First-principles data

According to r2SCAN+rVV10, the ZrN/Ga0.67Sc0.33N/ZrN stack in short circuit ((0001)-oriented wurtzite film, Zr-terminated (111) electrodes) (film thickness 8 cation layers, ordered zigzag chains of the minor cation, B1-ZrN constrained to the film's in-plane lattice, one domain) (remark: not checked against measurements) has a minimum principal strain of the electrode matched to the film (tensile positive) of 2.1 % and a maximum principal strain of the electrode matched to the film (tensile positive) of 2.1 %.
According to r2SCAN on r2SCAN+rVV10 geometries, an unsupported 6-cation-layer (010) slab cleaved from ferroelectric o-HfO2 (Pca21) (polar axis c, 2×1 cell, bare, doped with 1 Al for Hf and 1 interstitial H per 53 Å² cell, dopants in the outermost cation layer at the face with the higher vacuum level before doping) (remark: the same calculation in r2SCAN+rVV10 missed its lab check) has an E_seg (referenced to the film center, negative if favorable) of -1.412 eV per Al.
At the RPBE level, V at the fcc Cu Σ5 (310)[001] symmetric tilt GB (Γ = 1/0.81 atoms/nm²) (remark: only its sign in r2SCAN was checked against measurements) shows a Rice-Wang strengthening energy per solute atom (positive = strengthening, negative = embrittling), solute in its most stable site on either fracture surface of 0.30 eV.
According to r2SCAN+rVV10, the band of the O-H stretch of hydrogen-bonded OH bonded to Hf and Si (one mode per cell) at the reacting site after the step O-SiMe3* + HfCl4 → O-HfCl3* + SiMe3Cl (earlier: SiMe3(NMe2) binds at O-H and loses NMe2 as HNMe2) on α-cristobalite SiO2(101) slab bearing 4.9 single silanols (≡Si-OH) per square nanometer of surface (in-plane cell area of 1.6 nm²) (remark: the product may have lower forms) has an average length of the stretching bonds of 0.978 Å, a longitudinal Cartesian force constant between the bonded atoms of 42.9 eV/Å² and a H···O hydrogen-bond length of 2.14 Å.
According to DFT-r2SCAN, one impact of a neutral 15 eV Ar atom on F-bearing amorphous Al2O3, rearranged (0° incidence, targeted 0.1 Å from the highest atom, which is F, passing 0.07 Å from F 1.3 Å over the top and 0.98 Å from Al level with the top, 0 K slab, when the force on the projectile peaks) (remark: not checked against measurements; one trajectory, not a mean; a learned potential made the glass) has a potential energy with respect to the substrate at rest and the projectile at infinite separation of 6.16 eV.
According to optB86b-vdW on r2SCAN geometries, La diffusion via vacancies in nickel silicide (NiSi) [Pnma] (replacing silicon, paired with a silicon vacancy, b the shortest and c the longest axis) (remark: not checked against measurements; an upper bound; activation energies built on it missed their lab check) has a migration barrier Em (∥ [010]) of 1.57 eV, an upper-bound migration barrier for diffusion in the (001) plane of 2.18 eV and an upper bound on the barrier to 3D long-range migration, Em of 2.49 eV.
According to LAK on r2SCAN geometries, a Ga atom (bonded to 4 O at 1.80 to 1.89 Å) in amorphous 3:2:1 indium-gallium-zinc oxide (quenched, defect-free, sample ID 5) (remark: such values missed their lab check; a learned potential made the glass; the sign means little, as η is near 1) has a ⁷¹Ga C_Q of 22.0 MHz.
At the r2SCAN with semicore states level, an In atom (bonded to 7 O at 2.18 to 2.57 Å) in amorphous In-Ga-Zn oxide (In:Ga:Zn = 5:1:3) (defect-free, quenched sample 5) (remark: such values missed their lab check, which had only other elements; a learned potential made the glass; the sign means little, as η is near 1) shows a ¹¹⁵In quadrupole coupling C_Q (eQV_zz/h) of 150 MHz.
According to HSE06//r2SCAN+rVV10, bare SrO-terminated tetragonal SrTiO3(001) after adsorption of 2.5 HBr per nm² (surface area of 1.21 nm² per cell) has a change in vacuum level on surface modification, aligned to the potential in the slab interior of 3.19 eV.
According to optB88-vdW//rev-vdW-DF2, the reaction Mo(N(CH3)2)4* → Mo(CH3NCH2)(N(CH3)2)3* + H* on Si-terminated tetragonal MoSi2(112) precovered with 3.6 N(CH3)2 per nm² (1.65 nm² cell) (remark: the same calculation in rev-vdW-DF2 missed its lab check on clean surfaces' barriers) has a barrier height from the adsorbed reactant to the transition state of 1.02 eV and a transition-state level on the energy profile, with the gas-phase reactant as zero of 0.05 eV.
At the PBEsol ΔSCF on r2SCAN+rVV10 geometries level, an O atom (in C5MoO5; bonded to C, and to Ni of the surface; one of 2 alike) of reacted Mo(CO)6 (split into C5MoO5 (on Ni) and CO (on Ni)) on bare Ni(111) (coverage 1.20 per nm²) (remark: its lab check passed, but had no case like this; other products may be lower) shows an O 1s core-level binding energy (CLBE, Fermi-level reference, aligned to one measured peak) of 531.04 eV.
According to DFT-HSE06, O interstitial defect in the vicinity of the orthorhombic Hf0.5Zr0.5O2(100)/a-SiO2 interface (in a-SiO2, 0.8 Å from interface 2, nearest neighbours 1 O + 1 Si (q = +2) and 1 Hf + 2 Si (q = -2)) (remark: one site in one model; includes a wider rearrangement of the stack; its rebonding leaves an atom further out short of a bond; this method missed its lab check; includes rebonding) has a configuration-coordinate difference ΔQ between the +2 and +1 charge states of 10.6 amu^½ Å.
According to LAK on r2SCAN geometries, an In atom (bonded to 6 O and 1 H; to 6 O without the defect; 2.11 Å from the defect) at interstitial H (charge -1; as H on metal; nearest metals In at 1.7 Å, Zn at 1.8 Å, In at 2.1 Å, In at 3.3 Å and In at 3.4 Å) in amorphous In-Zn oxide (In:Zn = 2:1) (remark: such values missed their lab check, which had only other elements; a learned potential made the glass; usually not the lowest form at this charge) has a ¹¹⁵In quadrupole coupling C_Q (eQV_zz/h) of -205 MHz.
At the DFT-HSE06 level, Si on Ga's site next to Zn on Ga's site in CuAu-I ordered InGaAs2 [P-4m2] (an ordered alloy, in its lowest form at each charge) (remark: not checked against measurements) shows a change in defect formation energy at -1.5% volumetric strain under hydrostatic deformation, charge state 0 of -29 meV, a change in defect formation energy at +1.5% volumetric strain under hydrostatic deformation, charge state 0 of 27 meV, a strain-induced shift in formation energy under -2% in-plane biaxial strain on (001), charge state q = 0 of -37 meV, a strain-induced shift in formation energy under +2% in-plane biaxial strain on (001), charge state q = 0 of 25 meV, an E_form(ε = -1%) − E_form(ε = 0), uniaxial σ ∥ [100] in tetragonal indexing, q = 0, lowest-energy orientation of -9 meV and an E_form(ε = +1%) − E_form(ε = 0), uniaxial σ ∥ [100] in tetragonal indexing, q = 0, lowest-energy orientation of 6 meV.
At the RPBE on r2SCAN geometries level, La migration by the vacancy mechanism in TaSi2 [P6222] (on Si's site, paired with a vacancy of Si) (remark: the same calculation in r2SCAN missed its lab check) shows an extrinsic diffusion activation energy (fixed vacancy concentration) of 0.05 eV.
According to r2SCAN+rVV10, HfO2 (polar orthorhombic Pca2₁) doped with Be on 3.12% of the cation sublattice and charge-balanced by vacancies on 1.56% of O sites ((001) epitaxial film, biaxial strain of +2%, alloy modelled by one Hf31BeO63 SQS, spatially uniform switching where the spacer layers turn polar and the polar layers turn into spacers) has an average anion displacement relative to the cations of 0.458 Å and an anion effective charge Z_eff averaged over its displacement of -1.91 e.
At the TASK level, oxygen vacancy with incorporated nitrogen near the interface of amorphous SiO2 on amorphous InGaZnO4, model 2 (1.3 angstroms inside the InGaZnO4 (amorphous) from interface 2) (remark: one site in one model; the glass itself may hold the carrier; the defect moves or rebonds away from this site; includes a wider rearrangement of the stack; an unsure charge correction; the same calculation in HSE06 missed its lab check) shows an E(+5/+2) − EV, with EV of amorphous InGaZnO4 of 0.75 eV.
According to DFT-r2SCAN, the N_i–Si_Al complex in aluminum nitride (AlN) (charge 0, Cs symmetry, local vibrational mode: the highest of 2, an asymmetric N-N-Si stretch) has a mode kinetic energy fraction on the defect N of 0.66, a normalised kinetic energy distribution (KED) weight in the mode for a neighbouring N atom 1.48 Å away from the defect's N of 0.22, a mode kinetic energy fraction on the defect Si of 0.10 and an inclination to the c axis of the motion of the nitrogen atom in the defect of 69 °.
According to PBEsol on HSE06 geometries, Y on C's site in C [Fd-3m] (charge +2, spin 3/2, about C3v symmetry, nucleus: C with 4 C at 1.52 to 1.54 Å, 3.62 Å from the atom with the most spin, mean of 3 alike) (remark: the ground state is unsure) has an isotropic ¹³C hyperfine coupling constant of 3.58 MHz, a ¹³C anisotropic hyperfine parameter b (A∥ = a + 2b) of 0.61 MHz and a net unpaired spin inside the atomic Voronoi polyhedron of 0.013 electrons.
According to ωB97M-V//r2SCAN+rVV10, the ligand transfer F* + GaCl3 → Cl* + GaFCl2, which hands Cl to a top Hf atom (originally bonded to 5 F and 1 O) on a-HfO2 with an areal fluorine density of 6.7×10¹⁴ cm⁻² (surface area of 1.19 nm² per cell) (remark: not checked against measurements; one patch of a glass that a learned potential made; the surface is metastable, as it has a lower form) has an E_ads before reaction (negative = bound) of -1.59 eV, a net reaction energy including product desorption, relative to the separated reactants of 0.59 eV, a reaction energy to the adsorbed products, referenced to the separated reactants, excluding desorption of -1.18 eV and a desorption energy of the gaseous reaction product of 1.77 eV.
According to HSE06 + one-dimensional multiphonon theory, C on O's site in HfZrO4 [Pc] (on the O site with 2 Hf + 2 Zr neighbours at a mean 2.19 Å, net spin 0 μB at charge +4 and 1 μB at charge +3, in a metastable form at charge +4) (remark: it has rearranged away from the named sites; the host also self-traps holes; the repulsion is overstated; depends on where the coupling is taken; such values missed their lab check badly, and real capture can be far faster) has a σp (direct multiphonon, 300 K, q = +3) of 1.2e-20 cm², a σp (direct multiphonon, 150 K, q = +3) of 1.5e-22 cm², a σp (direct multiphonon, 450 K, q = +3) of 1.6e-19 cm², a Cp (300 K, direct multiphonon capture, defect charge q = +3 before capture) of 9.1e-14 cm³/s and an apparent activation energy Eσ for hole capture at charge +3, from the cross-section near 300 K of 0.17 eV.
At the HSE06 on r2SCAN geometries level, an In atom (bonded to 5 O; 3.82 Å from the defect) at an O vacancy (charge +2; the missing O was bonded to 3 In and 1 Zn; nearest metals In at 2.0 Å, Zn at 2.3 Å, In at 2.4 Å, In at 2.7 Å and In at 3.5 Å) in amorphous In-Zn oxide (In:Zn = 1:3) (remark: such values missed their lab check, which had only other elements; a learned potential made the glass; includes a lasting rearrangement of the glass) shows a ¹¹⁵In quadrupole coupling C_Q (eQV_zz/h) of 301 MHz.
At the r2SCAN-D4/SMD//B3LYP-D4 level, the aqueous cleavage of the Ge-Ge bond of Ge(GeH3)(OH)2-GeH3 (a cluster model of germanium) by water (6 further explicit waters, in pure water, direct path with no adduct) (remark: this method missed its lab check; ωB97M-V's barriers for Ge and SiGe are far above those from measured etch rates) shows an effective activation Gibbs energy at 25 °C (maximum rise above the lowest preceding minimum, reactants included) of 116.3 kJ/mol and a log10(k_Eyring/s⁻¹) per bond at 25 °C in pure water of -7.6.
According to B3LYP-D4/C-PCM, the second intermediate along the reaction coordinate for Zr–O cleavage by H2PO4⁻ in water (ZrO2 modeled as a Zr(OH)3-OZr(OH)3 cluster) (3 further explicit waters, etchant at 1 mol/L, a path on which the metal first binds the new group; at this point: with the bond whole and a new group other than water on the metal) has an internuclear distance of the scissile Zr–O bond to the leaving group of 2.448 Å.
According to HSE06 on r2SCAN geometries, an O atom (bonded to 3 In; 3.30 Å from the defect) at an O vacancy (charge +2; the missing O was bonded to 4 In; nearest metals In at 2.2 Å, In at 2.5 Å, In at 2.6 Å, In at 2.7 Å and In at 3.1 Å) in amorphous 3:1:1 indium-gallium-zinc oxide (remark: such values missed their lab check; a learned potential made the glass) has a C_Q(¹⁷O) of 5.52 MHz.
According to PBEsol ΔSCF on r2SCAN+rVV10 geometries, a surface Si atom (bonded to 3 N, and to N of the adsorbate; 0.2 Å below the adsorbate-free surface's top heavy atom; Si-N 1.62 to 1.81 Å, Si-adsorbate N 1.87 Å) beside intact adsorbed Ta(NMe2)5 on bare β-Si3N4(0001) (coverage 0.67 per nm²) (remark: its lab check passed, but had no case like this; the surface is metastable, as it has a lower form; at best metastable, as a reacted form is lower) has an EB(Si 2p3/2) (adsorbate-free surface E_vac = 0, calibrated to one experimental line) of 106.74 eV and a Si 2p3/2 relative binding energy (substrate line set to zero) of 0.01 eV.
According to r2SCAN+rVV10//rev-vdW-DF2, the elementary step HCHO* → HCO* + H* on CO-covered Ru(0001) with 9.8 preadsorbed CO per nm² (in-plane cell area 1.02 nm²) (remark: not checked against measurements) has a ΔEr (each adsorbed species calculated separately) of -0.40 eV.
At the r2SCAN+rVV10 level, the reaction W-O + HCl → W-Cl + H-O of one molecule with one W-O bond in amorphous phase of WO3 (at the saddle point for breaking a typical 1.93 Å bond between the W under attack (6 O neighbors) and the leaving O (2 W neighbors, bond angle 109°)) (remark: a learned potential made the glass; its cells are open ones, with large voids; the attacked bond doesn't fully break) shows an imaginary frequency (rest of the glass fixed) of 201 cm⁻¹, a distance between the attacked W and the leaving O of 2.07 Å, a distance from the molecule-derived Cl to the attacked W site of 3.03 Å, a r(Cl_mol···H_transferred) of 1.63 Å and a distance d(O–H) between the leaving and transferred atoms of 1.12 Å.
At the optB88-vdW//rev-vdW-DF2 level, the reaction Zr(CH3CH(CH2)CH3)F3* → ZrF3* + CH3CH(CH2)CH3* on Al-terminated D023-ZrAl3(110) (remark: the same calculation in rev-vdW-DF2 missed its lab check) shows a barrier height from the adsorbed reactant to the transition state of 1.20 eV.
According to r2SCAN+rVV10, a CuYP2Se6 monolayer isostructural with monolayer CuInP2S6 (dipole-up state, relaxation started from a polar geometry) (remark: not checked against measurements; another form is lower than the polar one) has a shortest Y–Se bond length for 6-coordinate Y of 2.84 Å, a max d(Y-Se) for CN(Y) = 6 of 2.93 Å, a shortest Cu–Se bond length for 6-coordinate Cu of 2.38 Å and a max d(Cu-Se) for CN(Cu) = 6 of 3.58 Å.
At the DD-RSH-CAM level, an In_Zn center in S3SeZn4 [P-43m] (alloy with ordered site occupancies) (remark: this method missed its lab check) shows a charge-state transition level (+/-) referenced to the VBM of 3.29 eV and a charge-state transition level (+/-) under the CBM of 0.42 eV.
At the r2SCAN+rVV10 + harmonic transition-state theory level, a regular Al-O bond near the interface of an amorphous Al2O3 film on monolayer WSe2 (1.8 Å into the amorphous Al2O3 from interface 1, total charge 0, reaction: among the atoms of Al-O + HF, a step that breaks Al-O and O-H and forms Al-F and O-H) (remark: one path at one site in one model; a more direct path may be much lower; may include a change elsewhere in the stack; the top is that of the reactants' approach, before the bond breaks; only H's modes are counted, with one too many at the saddle; no tunnelling; not checked against measurements) shows a kH/kD for the forward reaction at 125 °C of 1.0 and a kH/kD for the forward reaction at 400 °C of 1.0.